When CaMn<sub>2</sub>PN (Cmcm) is calculated with DFT-HSE06, the calculated smallest direct gap is 1.36 eV. We ran DFT-HSE06 on In<sub>2</sub>HfBr<sub>5</sub>Cl (I4mm) and found that its calculated smallest direct gap is 3.75 eV, its calculated SOC-corrected band gap is 3.52 eV and its calculated lowest direct energy gap with spin–orbit effects is 3.70 eV. When BaBi<sub>4</sub>O<sub>6</sub>Br<sub>2</sub> (I4/mmm) is calculated with DFT-HSE06, the calculated smallest direct gap is 0.75 eV, the calculated SOC-corrected band gap is 0.06 eV and the calculated lowest direct energy gap with spin–orbit effects is 0.59 eV. We ran DFT-HSE06 on CsAgThS3 (Cmcm) and found that its calculated smallest direct gap is 3.35 eV, its calculated SOC-corrected band gap is 3.32 eV and its calculated lowest direct energy gap with spin–orbit effects is 3.35 eV. When K2Cu3(SeO3)4 (P-1) is calculated with DFT-HSE06, the calculated smallest direct gap is 3.62 eV. When francium chloride (FrCl<sub>4</sub>) (P1) is calculated with r2SCAN+rVV10, the calculated smallest direct gap is 2.43 eV, the calculated SOC-corrected band gap is 2.42 eV and the calculated lowest direct energy gap with spin–orbit effects is 2.42 eV. When calcium silver arsenide (CaAgAs) (Pnma) is calculated with DFT-r2SCAN, the calculated smallest direct gap is 0.21 eV. In the lab, P3N5 (amorphous) shows an optical gap of 5.1 eV (film, approximate value). When alpha-phosphorus(V) nitride (C2/c) is calculated with DFT-HSE06, the calculated smallest direct gap is 5.33 eV and the calculated SOC-corrected band gap is 5.06 eV. When MnSn<sub>3</sub>Br<sub>6</sub>Cl<sub>2</sub> (C2/m) is calculated with DFT-HSE06, the calculated smallest direct gap is 2.92 eV and the calculated SOC-corrected band gap is 2.62 eV. When CaYO<sub>2</sub>(O<sub>2</sub>) (Cm) is calculated with DFT-HSE06, the calculated smallest direct gap is 2.30 eV. When TlHfS2Cl (P21/m) is calculated with r2SCAN+rVV10, the calculated smallest direct gap is 1.66 eV and the calculated SOC-corrected band gap is 1.64 eV. When strontium scandium niobium oxide (Sr<sub>2</sub>ScNbO<sub>6</sub>) (C2/m) is calculated with DFT-HSE06, the calculated smallest direct gap is 4.57 eV and the calculated SOC-corrected band gap is 4.49 eV. When Dy<sub>2</sub>Se<sub>3</sub> (dysprosium sesquiselenide) (Pnma) is calculated with DFT-HSE06 (remark: 4f levels left out), the calculated smallest direct gap is 0.99 eV. We ran DFT-HSE06 on Pu(BF<sub>4</sub>)<sub>3</sub> (P6<sub>3</sub>/m) and found that its calculated smallest direct gap is 3.71 eV. When LiNiOF<sub>2</sub> (P2<sub>1</sub>/c) is calculated with r2SCAN+U, the calculated smallest direct gap is 3.42 eV. When copper mercury fluoride (Cu<sub>2</sub>HgF<sub>8</sub>) (P4/mcc) is calculated with DFT-r2SCAN, the calculated smallest direct gap is 1.41 eV and the calculated SOC-corrected band gap is 1.29 eV. When rubidium gadolinium erbium sulfide (Rb<sub>2</sub>GdErS<sub>4</sub>) (P-3m1) is calculated with DFT-HSE06 (remark: 4f levels left out), the calculated smallest direct gap is 3.25 eV. When In2PaBr6 (P21/c) is calculated with DFT-HSE06, the calculated smallest direct gap is 3.22 eV. We ran DFT-HSE06 on AuPu(PO<sub>4</sub>)<sub>2</sub> (C2/m) and found that its calculated smallest direct gap is 1.24 eV. We ran GW (G₀W₀@r2SCAN) on Dy<sub>2</sub>O<sub>2</sub>(SO<sub>4</sub>) (dysprosium oxysulfate) (C2/c) (remark: 4f levels left out) and found that its calculated smallest direct gap is 8.28 eV, its spectral weight of the quasiparticle peak at the VBM is 0.79 and its quasiparticle residue at the bottom of the conduction band is 0.85. We ran DFT-HSE06 on C<sub>12</sub>H<sub>10</sub>MnN<sub>4</sub>O<sub>10</sub> (C2/c) and found that its calculated smallest direct gap is 2.85 eV. We ran DFT-HSE06 on LiTiI4 (P2/m) and found that its calculated smallest direct gap is 2.52 eV and its calculated SOC-corrected band gap is 2.09 eV. When rubidium platinum fluoride (Rb<sub>2</sub>PtF<sub>4</sub>) (P4/mmm) is calculated with DFT-HSE06, the calculated smallest direct gap is 4.12 eV, the calculated SOC-corrected band gap is 3.92 eV and the calculated lowest direct energy gap with spin–orbit effects is 3.99 eV. We ran DFT-HSE06 on AlP3O9 (Cc) and found that its calculated smallest direct gap is 8.04 eV and its calculated SOC-corrected band gap is 7.86 eV.